DFT results

[PBEsol+D3] H2O (C2221) (remark: doubtful: it includes the strain energy of another functional's geometry): energy relative to the I41/amd structure = -14.54 meV/atom
[DFT (PBEsol)] spinel copper thiochromite, Fd-3m symmetry before optimization (remark: doubtful: it includes the strain energy of another functional's geometry): energy relative to the I41/amd structure = 0.02 meV/atom